When an In atom (neighbours O at 2.02, 2.11, 2.11 and 2.19 Å; nearest metal Ga at 3.12 Å; 1.82 Å from the defect) at an O vacancy with one H 4.1 Å away (charge 0; as H on metal; the missing O was bonded to 2 In and 1 Zn; the metals nearest to the vacant site are In at 1.8 Å, In at 1.9 Å, Zn at 2.2 Å, Zn at 2.5 Å and In at 3.5 Å) in amorphous InGaZnO4 of low density (5.24 g/cm³) is calculated with LAK on r2SCAN geometries (remark: a learned potential made the glass; this form is never the stable one in HSE06), the s-channel spin population in the atom's projector augmented-wave sphere is 0.017 electrons, the p-projected spin density integrated over the atomic PAW sphere is 0.036 electrons and the d-orbital spin population in the atom's PAW sphere is 0.011 electrons.

We ran HSE06 on r2SCAN geometries on an In atom (neighbours O at 2.12, 2.13, 2.18, 2.19, 2.25 and 2.43 Å; nearest metal Ga at 3.33 Å; 4.85 Å from the defect) at an O vacancy holding one H (charge 0; as H on metal; the missing O was bonded to 3 Ga and 1 Zn; nearest metals Ga at 1.7 Å, Ga at 1.9 Å, Ga at 2.5 Å, Zn at 2.7 Å and Ga at 3.6 Å) in amorphous multicomponent oxide with In, Ga and Zn cations in a mole ratio of 1:4:1 (remark: a learned potential made the glass; it may ionize in a larger cell; this form is never the stable one in HSE06) and found that its s-channel spin population in the atom's projector augmented-wave sphere is 0.008 electrons, its p-projected spin density integrated over the atomic PAW sphere is 0.003 electrons and its d-orbital spin population in the atom's PAW sphere is 0.001 electrons.